Calculated properties

Mg$_2$CdZnTe$_4$ (space group Cm) by HSE06 (remark: doubtful: it includes the strain energy of another functional's geometry) -> energy of formation -0.80 eV per atom
CsNa$_2$SbSe$_4$ (space group I$\bar{4}$2m) by vdW-DF-cx -> energy of formation -0.84 eV per atom
RhCuAl$_6$ (space group P$\bar{6}$m2) by LAK (remark: doubtful: it includes the strain energy of another functional's geometry) -> energy of formation -0.27 eV per atom
tetragonal Cs2RuCl5Br (space group I4mm, no. 107) by r2SCAN -> energy of formation -1.49 eV per atom